Computed values

PBE0-D3(BJ) on r2SCAN+rVV10 geometries predicts that one CH4 molecule in a-SiCN:H (21 at.% H, Si₄₆N₃₂C₂₆H₂₈) (at one cell's lowest site, centred 2.3 Å from the nearest atom of the undisturbed glass, closest contact H to H 1.98 Å) (remark: not checked against measurements; the glass is a bond-switching model; for the intact gas, which may also react with the glass) has a solution energy (from the free gas, negative if bound) of -0.20 eV.

rev-vdW-DF2 on r2SCAN+rVV10 geometries gives one HCl molecule in SiO₂ (amorphous) (at one cell's lowest site, centred 3.31 Å from the nearest atom of the undisturbed glass, closest contact H to O 2.06 Å) (remark: not checked against measurements; a learned potential made the glass) a solution energy (from the free gas, negative if bound) of -0.46 eV.

r2SCAN+rVV10 on r2SCAN geometries predicts that an extra Sb atom in organosilicate glass (SiCOH) whose bridges are one-quarter CH₂ (charge +1, Fermi level at mid-gap, mean over cells' lowest sites) (remark: not checked against measurements; the glass is a bond-switching model) has a solution energy (against bulk Sb) of 2.83 eV and a solution energy (against a free Sb atom) of 0.04 eV.

r2SCAN+rVV10 gives one N2 molecule in porous carbon-doped oxide (SiCOH) with a methyl-to-silicon ratio of 2:3 (Si₂₇C₁₈O₄₅H₅₄ supercell) (at one cell's lowest site, centred 3.05 Å from the nearest atom of the undisturbed glass, closest contact N to H 2.83 Å) (remark: not checked against measurements; the glass is a bond-switching model) a solution energy (from the free gas, negative if bound) of -0.18 eV and a zero-point correction to the solution energy of 0.02 eV.

r2SCAN predicts that Co incorporated on the C sublattice in tungsten carbide [P6̄m2, no. 187] (remark: not checked against measurements) has a solution energy (against bulk Co and diamond) of 6.06 eV.

r2SCAN+rVV10 predicts that one HF molecule in BPSG (Si₂₈B₆P₄O₇₅ model, Si:B:P = 14:3:2) (at one cell's lowest site, centred 2.52 Å from the nearest atom of the undisturbed glass, closest contact H to O 1.61 Å) (remark: not checked against measurements; the glass is a bond-switching model; for the intact gas, which may also react with the glass) has a solution energy (from the free gas, negative if bound) of -0.70 eV and a zero-point correction to the solution energy of 0.07 eV.

RPBE on r2SCAN geometries predicts that Ta on Al's site in Al3Sc [Pm-3m] (rich limits set by the pure elements or spontaneous vacancies, ignoring other compounds) (remark: not checked against measurements) has a solution energy (Al-rich, Ta from bulk Ta) of 1.13 eV and a solution energy (Sc-rich, Ta from bulk Ta) of 0.55 eV.

DD-PBE0 on r2SCAN geometries predicts that low-density a-SiO₂ with one extra In atom (charge +1, Fermi level at mid-gap, mean over cells' lowest sites) (remark: not checked against measurements; the glass is a bond-switching model) has a solution energy (against a free In atom) of -2.46 eV.